We ran RPBE on r2SCAN geometries on magnesium diffusion via vacancies in AlRh in Pm-3m, no. 221 (on Rh's site, paired with a vacancy of Rh) (remark: the same calculation in r2SCAN missed its lab check; an upper bound) and found that its activation energy of diffusion at a fixed vacancy concentration is 3.13 eV.
We ran RPBE on r2SCAN geometries on V migration by the vacancy mechanism in TiSi in Pnma (on Ti's site, paired with a vacancy of Ti, axes b < c < a) (remark: the same calculation in r2SCAN missed its lab check) and found that its activation energy of diffusion at a fixed vacancy concentration is 3.04 eV.
When Cr migration by the vacancy mechanism in HfB2 in P6/mmm (on Hf's site, paired with a vacancy of Hf) is calculated with optB86b-vdW on r2SCAN geometries (remark: the same calculation in r2SCAN missed its lab check; may not be converged with the cell's size), the activation energy of diffusion at a fixed vacancy concentration is 5.24 eV.
We ran optB86b-vdW on r2SCAN geometries on platinum diffusion via vacancies in Al3Ru2 in I4/mmm, no. 139 (on Ru's site, paired with a vacancy of Ru) (remark: the same calculation in r2SCAN missed its lab check; an upper bound) and found that its activation energy of diffusion at a fixed vacancy concentration is 3.07 eV.
We ran optB86b-vdW on r2SCAN geometries on molybdenum diffusion via vacancies in TiSi2 in Cmcm, no. 63 (on Ti's site, paired with a vacancy of Ti, axes a < c < b) (remark: the same calculation in r2SCAN missed its lab check) and found that its activation energy of diffusion at a fixed vacancy concentration is 4.94 eV.
We ran DFT-r2SCAN on Al migration by the vacancy mechanism in HfC in Fm-3m (on Hf's site, paired with a vacancy of Hf) (remark: this method missed its lab check; a lower path may be missing) and found that its activation energy of diffusion at a fixed vacancy concentration is 3.73 eV.
We ran DFT-r2SCAN on silver diffusion via vacancies in NbN in P-6m2, no. 187 (on N's site, paired with a vacancy of N) (remark: this method missed its lab check; an upper bound) and found that its activation energy of diffusion at a fixed vacancy concentration is 2.38 eV.
We ran optB86b-vdW on r2SCAN geometries on Cu migration by the vacancy mechanism in Ni2Al3 in P-3m1 (on Ni's site, paired with a vacancy of Ni) (remark: the same calculation in r2SCAN missed its lab check) and found that its activation energy of diffusion at a fixed vacancy concentration is 2.60 eV.
When Mn migration by the vacancy mechanism in TiAl3 in I4/mmm (starting from Mn on Al's site and a vacancy of Al, whose lowest pair has Mn moved to Ti's site) is calculated with PBEsol on r2SCAN geometries (remark: the same calculation in r2SCAN missed its lab check; a lower, disordered structure isn't counted; an upper bound), the activation energy of diffusion at a fixed vacancy concentration is 0.73 eV.
When Os migration by the vacancy mechanism in V2AlC in P63/mmc (on Al's site, paired with a vacancy of Al) is calculated with optB86b-vdW on r2SCAN geometries (remark: the same calculation in r2SCAN missed its lab check), the activation energy of diffusion at a fixed vacancy concentration is 1.28 eV.
We ran RPBE on r2SCAN geometries on rhodium diffusion via vacancies in V2N in P-31m, no. 162 (on V's site, paired with a vacancy of V) (remark: the same calculation in r2SCAN missed its lab check) and found that its activation energy of diffusion at a fixed vacancy concentration is 2.18 eV.
When Sb migration by the vacancy mechanism in WC in P-6m2 (on C's site, paired with a vacancy of C) is calculated with RPBE on r2SCAN geometries (remark: the same calculation in r2SCAN missed its lab check), the activation energy of diffusion at a fixed vacancy concentration is 3.64 eV.
We ran RPBE on r2SCAN geometries on Be migration by the vacancy mechanism in NiAl in Pm-3m (on Ni's site, paired with a vacancy of Ni) (remark: the same calculation in r2SCAN missed its lab check; an upper bound) and found that its activation energy of diffusion at a fixed vacancy concentration is 2.17 eV.
When niobium diffusion via vacancies in ZrSi2 in Cmcm, no. 63 (on Zr's site, paired with a vacancy of Zr, axes c < a < b) is calculated with RPBE on r2SCAN geometries (remark: the same calculation in r2SCAN missed its lab check), the activation energy of diffusion at a fixed vacancy concentration is 4.79 eV.
When copper diffusion via vacancies in Ni2Si in Pnma, no. 62 (on Ni's site, paired with a vacancy of Ni, axes b < a < c) is calculated with DFT-r2SCAN (remark: this method missed its lab check), the activation energy of diffusion at a fixed vacancy concentration is 1.14 eV.
We ran optB86b-vdW on r2SCAN geometries on Si migration by the vacancy mechanism in IrAl in Pm-3m (on Al's site, paired with a vacancy of Al) (remark: the same calculation in r2SCAN missed its lab check; an upper bound) and found that its activation energy of diffusion at a fixed vacancy concentration is 2.01 eV.
When chromium diffusion via vacancies in AlRu in Pm-3m, no. 221 (on Al's site, paired with a vacancy of Al) is calculated with RPBE on r2SCAN geometries (remark: the same calculation in r2SCAN missed its lab check; the vacancy wasn't relaxed in its final electronic state), the activation energy of diffusion at a fixed vacancy concentration is 3.21 eV.
When yttrium diffusion via vacancies in Ni3Si in Pm-3m, no. 221 (on Ni's site, paired with a vacancy of Ni) is calculated with RPBE on r2SCAN geometries (remark: the same calculation in r2SCAN missed its lab check), the activation energy of diffusion at a fixed vacancy concentration is 0.51 eV.
We ran RPBE on r2SCAN geometries on titanium diffusion via vacancies in Pd2Si in P-62m, no. 189 (on Pd's site, paired with a vacancy of Pd) (remark: the same calculation in r2SCAN missed its lab check) and found that its activation energy of diffusion at a fixed vacancy concentration is 1.20 eV.
When hafnium diffusion via vacancies in Ti5Si3 in P63/mcm, no. 193 (on Ti's site, paired with a vacancy of Ti) is calculated with DFT-r2SCAN (remark: this method missed its lab check; a structure wasn't relaxed in its final electronic state), the activation energy of diffusion at a fixed vacancy concentration is 2.91 eV.
We ran PBEsol on r2SCAN geometries on yttrium diffusion via vacancies in RuSi in Pm-3m, no. 221 (on Si's site, paired with a vacancy of Si) (remark: the same calculation in r2SCAN missed its lab check) and found that its activation energy of diffusion at a fixed vacancy concentration is 2.56 eV.